Simulation summary

The cell's unreacted Si-H bonds (9, held in place) around the step GeH3* → GeH* + H2(g) (at two bonded surface atoms (Si-GeH3 and Si-H)) on otherwise H-covered Si(110) (1.3 nm² cell) was studied in PBEsol Born charges (remark: not checked against measurements; the product may have lower forms; rough, from few k-points), where its summed infrared intensity of their stretches (after the step, field normal to the surface) equals 51 km/mol.